{"compound": "orthorhombic LuScB4", "space_group": "Pmmm, #47", "method": "r2SCAN", "ρ [g/cm³]": 6.876, "average nearest-neighbor distance [angstrom]": 2.071, "average distance between Sc and its 12 nearest neighbours [angstrom]": 2.568, "average distance between Lu and its 12 nearest neighbours [angstrom]": 2.589}